Simulation summary

AmCuBr6 (space group #12) by r2SCAN+U+rVV10 => centre of gravity of the occupied Br 4p states with respect to the Fermi energy -2.00 eV
Na14Mn2O9 (space group P-3) by r2SCAN+U shifted to the HSE06 gap => long-wavelength refractive index 1.70, ε∞ 2.89, index of refraction at 589 nm 1.84, optical anisotropy Δn in the long-wavelength limit 0.003, Δn at 589 nm 0.004, direct absorption onset at α = 1 μm⁻¹ 2.00 eV
C6H8K2O8 (space group #14) by r2SCAN+rVV10 => hole effective mass along the b axis 3.4 m_e, m* of holes at 3° from the c-axis 4.3 m_e, valence-band hole effective mass at an angle of 3° to the reciprocal axis a* 44 m_e
TiURbO5 (space group #15) by r2SCAN+U shifted to the HSE06 gap => long-wavelength refractive index 1.92, ε∞ 3.67, index of refraction at 589 nm 1.96, optical anisotropy Δn in the long-wavelength limit 0.060, Δn at 589 nm 0.065, Abbe coefficient 29
IrBiSr2O6 (space group #148) by r²SCAN => energy above the convex hull 52 meV/atom, crystal binding energy relative to isolated atoms 4.90 eV per atom, crystallographic density Dx 7.81 g/cm^3, heat of formation with spin-orbit effects included -1.858 eV per atom
CuPdNiSb (space group #216) by r²SCAN => perceptual lightness L* 70, color coordinate a* -4, CIELAB b* (+ yellow, − blue) -8, C* value in CIELAB color space 9
Pd4Zr2HfAs4 (space group #6) by r²SCAN => density of states at the Fermi level 0.098 per eV per atom
V2Ti3B6 (space group #65) by r²SCAN => reflectance (λ = 450 nm) 50 %, reflectance (λ = 550 nm) 49 %, reflectance (λ = 633 nm) 49 %, reflectance (λ = 650 nm) 50 %